DFT results

Within PBEsol, Cu randomly substituted for Ni in nickel monoaluminide (NiAl) [Pm-3m, cubic] (defect-to-lattice-site ratio 11.8:100, corresponding to 24% of the nickel positions) is found to have a typical dNN(Cu–Cu) of 2.89 Å, a typical nearest-neighbor distance from Cu to Ni of 2.85 Å, a typical nearest-neighbor distance from Cu to Al of 2.50 Å, a typical dNN(Ni–Ni) of 2.86 Å, a typical nearest-neighbor distance from Ni to Al of 2.47 Å and a typical dNN(Al–Al) of 2.83 Å.